| Crystal | Space group | Case | Theory | Remark | Result |
|---|---|---|---|---|---|
| cubic Ni3Si | Pm-3m, no. 221 | interstitial vanadium diffusion | DFT-r2SCAN | - | Bader charge on V at the saddle point 0.91 e; m_V at the TS 0.65 μB; saddle-point relaxation volume 23.7 Å³; shortest V-Ni interatomic distance at the saddle point 2.02 Å; shortest V-Si interatomic distance at the saddle point 2.33 Å |
| HfO2(-111) (monoclinic, hydroxylated, 2.3 terminal OH nm⁻² + 2.3 bridging OH nm⁻²) | - | V atom (in Cl2OV; bonded to O and 2 Cl, and to 2 O of the surface) of the adsorbed product of the step O-H* + VOCl3 → O-VOCl2* + HCl, coverage 0.76 × 10¹⁴ cm⁻² | r2SCAN on r2SCAN+rVV10 geometries | the product may have lower forms | Bader atomic charge q(V) in the electronic ground state 2.13 e |